Computed values

Compound & Symmetry & Theory & Calculated band-gap energy [eV] \\
\hline
C8H15F3N4O4 & P21, no. 4 & HSE & 6.57 \\
C14H14N2O2S2 & P-1, no. 2 & r2SCAN+rVV10 & 3.14 \\
K3Ca2RhO6 & C2/m & HSE & 1.69 \\
KNaBr2 & R-3m & HSE & 5.53 \\
Mg3PbLi2O6 & C2/m, no. 12 & HSE & 3.54 \\
MgCs6Cl8 & Fm-3m, no. 225 & HSE & 5.45 \\
ZnCdCs2P2 & Ibam, no. 72 & HSE & 0.93 \\
SrCa3GeSi3 & Pmm2 & r²SCAN & 0.00 \\
GaBa5Br5 & C2/m, no. 12 & HSE & 0.00 \\
TaAg3F8 & C222, no. 21 & HSE & 3.40 \\
Sn2BeMgP4 & I-4, no. 82 & GW (G0W0 from r2SCAN) & 2.04 \\
RhGaNiO4 & P4122, no. 91 & HSE & 3.04 \\